{"formula": "tetragonal AgCdCuSiTe4", "sg": "I-4, No. 82", "case": "-1% biaxial strain parallel to (110)", "xc": "PBEsol", "energy relative to the unstrained cell [meV/atom]": 1.516, "mean in-plane stress, positive in tension [GPa]": -0.846}